crystal; space group; case; method; remark; result
titanium ruthenium boride Ti2RuB2; P4/mbm; neutral Ti vacancy (V_Ti), 30-atom cell, from the pure elements; DFT-PBEsol; -; E_form 5.5 eV
Y-Pd-Ag compound Y2PdAg; Fm-3m; Zn incorporated on the Ag sublattice (Zn_Ag), 1 in 8; DFT-r2SCAN; -; "cell length a 7.109 Å; ΔV_atom/V_atom -0.292 %"
Nb4AlC3; P63/mmc; Mo substituting for Nb (3-fold site), 4.17% Mo; DFT-r2SCAN; -; N(E) within ~0.4 eV of EF 0.320 states/eV per atom
PtPdK2RbCsTe4; P1; -; DFT-HSE06; -; calculated electronic band gap 1.3 eV
Mg-Y-Au compound Mg3Y2Au4; P-3m1; (10-10)-oriented surface, 16.4 Å film; DFT-r2SCAN; doubtful: the cells may differ in a second way, such as a distortion that only some of them made, so their differences needn't come from the stated change; surface energy per unit area 1.0 J/m²
wurtz-stannite Cu2MgSiS4; -; Pb incorporated on the Si sublattice (Pb_Si), 1 in 4; MACE-MPA-0 (machine-learned potential); -; substitutional energy 2.1 eV
wolframite-type GaTaO4; P2/c; Pt substituting for Ga, 25% Pt; optB86b-vdW; -; "total spin moment per cell 0.969 μB; maximum local spin moment 0.521 μB"
Ti-Ta-Nb-Mn compound Ti2TaNb3Mn6; I4mm; -; DFT-PBEsol; -; mean atomic volume 13 Å^3/atom